Calculated properties

Task: estimate the DFT (r2SCAN) result for Y$_{2}$Mo$_{3}$O$_{12}$ (P-42$_{1}$m).
Answer: E$_{g}$ (r2SCAN, no SOC) 3.98 eV
Experimentally, Y2Mo3O12 (phase not stated) has an optical gap of 4.1 eV (undoped, sol-gel sample, absorbs water, optical absorption).

Task: estimate the DFT (r2SCAN) result for Ca$_{3}$Pd$_{2}$Zn$_{4}$ (C2/m) (remark: metallic, and in good metals electrons carry most of the heat).
Answer: Pugh's ductility index (B/G) 3.23, longitudinal elastic wave velocity (v$_{l}$) 3.76 km/s, shear-wave speed c$_{s}$ 1.76 km/s, mean acoustic wave velocity 1.98 km/s, Debye temperature T$_{D}$ 214 K and amorphous limit of the lattice thermal conductivity 0.53 W m-1 K-1